Formula  Space group  System  Functional  Remark  Defect formation enthalpy ΔH_f [eV]
triclinic Ge3 Sn4  P1, No. 1  neutral V_Ge (site 1 of 6), 28-atom cell, Sn-rich growth conditions  vdW-DF2  doubtful: it includes the strain energy of another functional's geometry  -0.05
TaW2MoS8  P1  neutral S-on-W antisite (site 1 of 2), 24-atom cell, from the pure elements  PET-OMat-S (machine-learned potential)  doubtful: it includes the strain energy of another functional's geometry  5.19
monoclinic Pb6 Se7 Sn2 Te1  Pm, No. 6  neutral Sn_i, 32 atoms per supercell, pure elements as reference  DFT-PBEsol  -  2.12
monoclinic Al2 Ga3 In2 N7  Cm, No. 8  neutral V_N (next to 2 Al, 1 Ga and 1 In), 42 atoms per supercell, pure elements as reference  optB86b-vdW  doubtful: it includes the strain energy of another functional's geometry  4.03